Simulation summary

Calculations on rhombohedral In3Ga2Al2As7 [R3m] ((0001) biaxial strain, ε∥ = +1%, ε⊥ = 0) with PBEsol yield a strain energy of 2.212 meV atom⁻¹ and an avg. in-plane stress (+ = tension) of 1.448 GPa.
With r²SCAN, we obtain for tetragonal KCuH3 [I4/mcm] (under biaxial strain of +3% in the (001) plane) a strain energy of 2.521 meV atom⁻¹ and an avg. in-plane stress (+ = tension) of 1.486 GPa.
With PET-OMAD-S (machine-learned potential), we obtain for a freestanding sheet of ZrSnSe4 (-1.6% in-plane biaxial strain) a strain energy of 4.656 meV atom⁻¹ and an average in-plane stress (tensile positive) of -1.158 N/m.
With PBEsol, we obtain for TiSn3S8 [R-3m] (+2% uniaxial strain along [1-100], other dimensions held) a strain energy of 1.827 meV atom⁻¹ and a σ (uniaxial, tension positive) of 1.422 GPa.